Computed values

Task: estimate the LDA (VWN) result for tetragonal NiCu2Ag (P4/mmm, no. 123).
Answer: average DOS within approximately ±0.2 eV of the Fermi level 0.528 states/eV per atom

Task: estimate the AM05 result for cubic NbRu2Al (Fm-3m, no. 225).
Answer: average DOS within approximately ±0.2 eV of the Fermi level 0.081 states/eV per atom

Q: What does DFT (r2SCAN) give for ZrVC (R3m) (on the lattice of ZrTiC)?
A: The average DOS within approximately ±0.2 eV of the Fermi level is 0.867 states/eV per atom and the average electron speed at the Fermi level is 2.872 10⁵ m/s.

Q: What does DFT (PBEsol) give for SrPt2 (Fd-3m)?
A: The average DOS within approximately ±0.2 eV of the Fermi level is 0.682 states/eV per atom, the direction-averaged Drude plasma frequency is 4.563 eV and the direction-averaged ρλ is 11.63 10⁻¹⁶ Ω m².

Task: estimate the PBE+D3(BJ) result for Ag (at 20 GPa).
Answer: average DOS within approximately ±0.2 eV of the Fermi level 0.242 states/eV per atom, average electron speed at the Fermi level 14.84 10⁵ m/s, direction-averaged Drude plasma frequency 9.708 eV and direction-averaged ρλ 7.807 10⁻¹⁶ Ω m²
Measurements on Ag (Fm-3m) at ambient pressure find a plasma energy of 9.01 eV.

Q: What does DFT (LDA) give for B2 AgCd (-1.2% uniaxial strain along [111])?
A: The average DOS within approximately ±0.2 eV of the Fermi level is 0.249 states/eV per atom, the average electron speed at the Fermi level is 15.58 10⁵ m/s, the direction-averaged Drude plasma frequency is 9.466 eV, the ωp (basal plane) is 9.443 eV, the unscreened plasma frequency along c is 9.513 eV and the direction-averaged ρλ is 8.765 10⁻¹⁶ Ω m².

Task: estimate the DFT (r2SCAN) result for RuCuTi2 (P4/mmm) (on the lattice of RuCuAl2).
Answer: average DOS within approximately ±0.2 eV of the Fermi level 0.825 states/eV per atom, average electron speed at the Fermi level 2.992 10⁵ m/s, direction-averaged Drude plasma frequency 4.469 eV, ωp (basal plane) 4.153 eV, unscreened plasma frequency along c 5.042 eV and direction-averaged ρλ 9.025 10⁻¹⁶ Ω m²

Q: What does PBE+SOC give for Au?
A: The average DOS within approximately ±0.2 eV of the Fermi level is 0.295 states/eV per atom and the average electron speed at the Fermi level is 13.01 10⁵ m/s.